Within r2SCAN meta-GGA, a (110)-oriented fcc cobalt metal surface (terminated by half a plane of Co over Co) is found to have an outward relaxation of surface Co atoms relative to the slab center of -0.20 Å. a (001)-oriented caustic potash surface (P2_1/c) (terminated by H over O) was studied in r2SCAN meta-GGA, where its outward relaxation of surface H atoms relative to the slab center equals 0.37 Å. Within r2SCAN meta-GGA, the (100) surface of BaAu2Al (Pnma) (ending in Al over Ba) is found to have an outward relaxation of surface Al atoms relative to the slab center of -0.18 Å. Within r2SCAN meta-GGA, a (100)-oriented SnCu4Mn surface (F-43m) (terminated by half a plane of Mn over 2 Cu) is found to have an outward relaxation of surface Mn atoms relative to the slab center of -0.48 Å. Within r2SCAN meta-GGA, the (102) surface of ThPSe (P4/nmm) (ending in ThP over 2 Se) is found to have an outward relaxation of surface P atoms relative to the slab center of -0.20 Å and an outward relaxation of surface Th atoms relative to the slab center of -0.44 Å. a (010)-oriented Zn2Ca6O surface (P2_1/c) (terminated by Ca over Ca and Zn) was studied in r2SCAN meta-GGA, where its outward relaxation of surface Ca atoms relative to the slab center equals -0.30 Å. a (001)-oriented Ga2CuRh surface (Cmme) (terminated by half a plane of Cu over Ga) was studied in r2SCAN meta-GGA, where its outward relaxation of surface Cu atoms relative to the slab center equals -0.22 Å. a (1-11)-oriented TiCrIn2F8 surface (P-1) (terminated by half a plane of In2F2 over F, F, F, CrTi, F, F, F and In2F2) was studied in r2SCAN+U+rVV10, where its outward relaxation of surface F atoms relative to the slab center equals -0.17 Å and its outward relaxation of surface In atoms relative to the slab center equals -0.12 Å. Within r2SCAN meta-GGA, a (110)-oriented ZrAsO4F surface (C2/m) (terminated by F over O) is found to have an outward relaxation of surface F atoms relative to the slab center of 0.47 Å. a (010)-oriented orthorhombic silicon(IV) sulfide surface (terminated by S over Si) was studied in r2SCAN+rVV10, where its outward relaxation of surface S atoms relative to the slab center equals 0.05 Å. a (201)-oriented α-lanthanum(III) sulfide surface (terminated by half a plane of S over S (out of LaS), half a plane of La, La (out of LaS), half a plane of S and S) was studied in r2SCAN+rVV10, where its outward relaxation of surface S atoms relative to the slab center equals 0.20 Å. Within r2SCAN meta-GGA, the (010) surface of LiIrB (Fddd) (ending in half a plane of Li over B) is found to have an outward relaxation of surface Li atoms relative to the slab center of 0.23 Å. a (100)-oriented In4NiSr surface (Cmcm) (terminated by In4NiSr over In4NiSr) was studied in r2SCAN meta-GGA, where its outward relaxation of surface Sr atoms relative to the slab center equals 0.13 Å and its outward relaxation of surface Ni atoms relative to the slab center equals -0.20 Å. a (112)-oriented Rh2TbB2C surface (I4/mmm) (terminated by B over TbRh2C) was studied in r2SCAN meta-GGA, where its outward relaxation of surface B atoms relative to the slab center equals -0.38 Å. Within r2SCAN meta-GGA, a (010)-oriented W4TiB6 surface (Cmmm) (terminated by B over W, W, B and B) is found to have an outward relaxation of surface B atoms relative to the slab center of -0.24 Å. Within r2SCAN meta-GGA, a (111)-oriented Ag2PO4 surface (Fddd) (terminated by Ag over O) is found to have an outward relaxation of surface Ag atoms relative to the slab center of -0.55 Å.